DFT results

compound  symmetry  case  functional  remark  result  measured
HfCoNiSi2  I-4m2, tetragonal  (100) facet, 5.6 Å film  vdW-DF-cx  -  magnetic moment 0.00 Bohr magnetons per atom  -
TaWS3Te  P3m1, trigonal  neutral W vacancy, 24-atom cell  r2SCAN+rVV10  doubtful  average DOS within approximately ±0.4 eV of the Fermi level 0.533 states/eV per atom  -
TiPBr  Pmmn, orthorhombic  2D form, 2 layers  PBE+D3(BJ)  -  cleavage energy 0.35 J m⁻²  -
rutile TiO2  P42/mnm  (110) surface, 13.0 Å film  LDA  -  E_surf 0.80 J m⁻²  TiO2 (rutile, P42/mnm): mean surface energy 2.2 J/m² (anhydrous surface)